Simulation summary

- NaS2 (space group #164): RPBE+D3 enthalpy of formation 0.17 eV/atom; vs expt.: Na2S4 (I-42d): formation enthalpy = -99 kcal/mol, or -0.716 eV/atom
- AlB7P8 (space group #187): PBE+D3(BJ) enthalpy of formation 0.14 eV/atom